First-principles data

monoclinic Pb3O(OH)2I2 (space group C2/m, monoclinic) by DFT (r2SCAN) -> magnetic moment 0.00 μB per atom
trigonal Li2Yb8O9 (space group P-31m, trigonal) by DFT (r2SCAN) -> magnetic moment 0.00 μB per atom
monoclinic NaCu2InI6 (space group C2/m, monoclinic) by r2SCAN+rVV10 -> formation energy per atom -0.59 eV/atom
rhombohedral CaAl2O(BO3)2 (space group R32, rhombohedral) by hybrid DFT (HSE06) -> calculated E_g^dir 6.53 eV, theoretical density 2.40 g/cm³, energy relative to the most stable decomposition products 13 meV atom⁻¹
Li2CrSe2Br (space group R-3m) by r2SCAN+rVV10 -> volume per atom 18.6 Å³ per atom
orthorhombic Na5Ag2F8 (space group Cmmm, orthorhombic) by DFT (r2SCAN) -> theoretical density 3.95 g/cm³, cohesive energy 3.59 eV/atom, Fermi-level density of states 0.05 per eV per atom
monoclinic CaFe2O4 (space group P21, monoclinic) by r2SCAN+U -> formation energy per atom -2.14 eV/atom; vs experiment: CaFe2O4 (Pnma): formation enthalpy = -363.37 kcal/mol (298 K)
hexagonal La3MgGaS7 (space group P63, hexagonal) by hybrid DFT (HSE06) -> volume per atom 23.1 Å³ per atom
cubic NaCaAs (space group F-43m, cubic) by DD-r2SCANH with spin-orbit coupling -> calculated band gap E_g 2.84 eV
monoclinic PdCl3 (space group C2/c, monoclinic) by r2SCAN+rVV10 -> theoretical density 3.99 g/cm³, cohesive energy 2.67 eV/atom
orthorhombic BiSeBr (space group Pnma, orthorhombic) by r2SCAN+rVV10 -> volume per atom 29.8 Å³ per atom
orthorhombic LaNiIr4 (space group Ima2, orthorhombic) by DFT (r2SCAN) -> rigidity modulus 86 GPa, modulus of elasticity in tension 229 GPa
trigonal Hf3N2 (space group P-3m1, trigonal) by r2SCAN+rVV10 -> theoretical density 13.64 g/cm³, energy relative to the most stable decomposition products 98 meV atom⁻¹, cohesive energy 7.51 eV/atom, Fermi-level density of states 0.49 per eV per atom
tetragonal Rh2Pt3In6 (space group P4/mmm, tetragonal) by DFT (PBE) -> magnetic moment 0.00 μB per atom
MnCuP (space group Pnma) by DFT (r2SCAN) -> formation energy per atom -0.38 eV/atom
Na2YCuSe3 (space group P63/mmc) by hybrid DFT (HSE06) -> calculated band gap E_g 1.49 eV